- cubic Hf2MoIr intermetallic (space group #225): DFT (r2SCAN) crystallographic density Dx 15.39 g/cm^3, ΔE vs. competing phases 10 meV atom⁻¹, energy of cohesion 7.05 eV/atom, electronic density of states at the Fermi level N(EF) 0.98 per eV per atom
- tetragonal TaMo8 intermetallic (space group #139): DFT (r2SCAN) crystallographic density Dx 11.03 g/cm^3, ΔE vs. competing phases 1 meV atom⁻¹, electronic density of states at the Fermi level N(EF) 0.38 per eV per atom
- Sr2MgGe2N2 (space group P21/m): DFT (r2SCAN) crystallographic density Dx 4.39 g/cm^3, ΔE vs. competing phases 187 meV atom⁻¹, energy of cohesion 3.85 eV/atom, electronic density of states at the Fermi level N(EF) 0.13 per eV per atom
- monoclinic BeZnSi2N4 (space group #7): DFT (r2SCAN) crystallographic density Dx 4.17 g/cm^3, ΔE vs. competing phases 31 meV atom⁻¹, energy of cohesion 5.37 eV/atom
- monoclinic Sc3SiSe2 (space group #15): r2SCAN+rVV10 crystallographic density Dx 4.38 g/cm^3, ΔE vs. competing phases -2 meV atom⁻¹, energy of cohesion 5.38 eV/atom, electronic density of states at the Fermi level N(EF) 0.31 per eV per atom
- tetragonal In2AsP (space group #115): DFT (r2SCAN) crystallographic density Dx 5.15 g/cm^3, ΔE vs. competing phases 6 meV atom⁻¹, energy of cohesion 3.14 eV/atom
- V3Mo2Ru (space group Cmmm): DFT (r2SCAN) crystallographic density Dx 8.83 g/cm^3, ΔE vs. competing phases 3 meV atom⁻¹, energy of cohesion 5.50 eV/atom, electronic density of states at the Fermi level N(EF) 0.55 per eV per atom
- orthorhombic La3Ge2Cl (space group #71): DFT (r2SCAN) crystallographic density Dx 5.56 g/cm^3, ΔE vs. competing phases -15 meV atom⁻¹, energy of cohesion 4.89 eV/atom, electronic density of states at the Fermi level N(EF) 0.18 per eV per atom